First-principles data

According to rev-vdW-DF2//r2SCAN+rVV10, tetrakis(dimethylamido)zirconium adsorbed on a full inhibitor layer of butanethiol (bound by BuSH → C4H9S* + ½ H2; 6.1 per nm²) on bare W(110) (1.48 nm² cell) (remark: not checked against measurements) has a molecular adsorption energy (negative if bound) of -0.43 eV. At the r2SCAN+rVV10 level, trihydrido(trimethylamine)aluminium adsorbed on a full inhibitor layer of butanethiol (bound by BuSH → C4H9S* + ½ H2; 5.7 per nm²) on bare Ru(0001) surface (A = 1.57 nm² per cell) (remark: not checked against measurements) shows a molecular adsorption energy (negative if bound) of -0.32 eV.